Simulation summary

M-type LuTaO4 in C2/c / Boltzmann equation in r2SCAN / fractional contribution of intermode tunnelling to κ_ph at room temperature from the phonon Boltzmann equation in r2SCAN 6.82 % / ratio of maximum to minimum directional lattice thermal conductivity at room temperature from the Boltzmann transport equation with the r2SCAN functional 1.60 / lowest directional κ_L at room temperature (r2SCAN, phonon BTE) 4.25 W m⁻¹ K⁻¹ / mean fractional phonon linewidth at room temperature from r²SCAN Boltzmann transport calculations 2.26 % / κ_l,avg (300 K, phonon BTE, r2SCAN) 5.75 W m⁻¹ K⁻¹ / average lattice thermal conductivity at room temperature for a grain size of 20 nm (r2SCAN) 2.99 W m⁻¹ K⁻¹
VSc3O6 in R-3 / r2SCAN+U / formation energy with respect to competing phases 2 meV/atom
beta-pyrochlore Os2RbO6 / DFT-r2SCAN / plasmonic FOM (−Re ε/Im ε) at 633 nm 0.83 / reflectance R at λ = 633 nm 52 % / a* minus b* in the CIE L*a*b* colour space 23.2
Ba3MgRu2O9 in P63/mmc / DFT-r2SCAN / magnetic moment per atom 0.00 Bohr magnetons per atom
Rh4MnMg3 in Im-3m / DFT-r2SCAN / bulk modulus 140 GPa
Zr3Ba8Sb4O24 in I4/mmm / r2SCAN with the gap of HSE06, with independent particles / maximum refractive index over all polarization directions at a wavelength of 633 nm 2.00
RbMo3S3 in P63/m / G0W0@r2SCAN / electron λ_inel (5 eV, G₀W₀) 1.7 nm
In5PdLa in P4/mmm / r2SCAN+rVV10 / mass density 8.00 g/cm3 / formation energy with respect to competing phases -3 meV/atom / cohesive energy 3.70 eV per atom / total DOS at the Fermi energy 0.41 per eV per atom
Fe4CoGe in P4/mmm / DFT-PBEsol / magnetic moment per atom 0.00 Bohr magnetons per atom
In2ScS4 in R-3m / r2SCAN with the coupling to phonons / Sommerfeld constant γ from r2SCAN 18.77 mJ/(mol K²)
Be2MgAs2 in P-3m1 / r2SCAN with the gap of HSE06, with independent particles / thin-film extinction coefficient (k) at λ = 365 nm 0.05 / index of refraction of the film at 365 nm 4.30
Ga3Zr2 in Fdd2 / r2SCAN+rVV10 / magnetic moment per atom 0.00 Bohr magnetons per atom
rhombohedral CuLaO3 / DFT-PBEsol / magnetic moment per atom 0.00 Bohr magnetons per atom
In4CdI6 in P4/mnc / DFT-r2SCAN / mass density 5.37 g/cm3 / formation energy with respect to competing phases 6 meV/atom / cohesive energy 2.24 eV per atom
cubic spinel Fe2CaO4 / PBEsol+DMFT at 600 K with no U on the anions, paramagnetic, at long wavelengths / long-wavelength refractive index from DMFT 1.90
Ca2BaP2 in P-3m1, (10-11) face / r2SCAN+rVV10 / surface energy per unit area 0.61 J/m²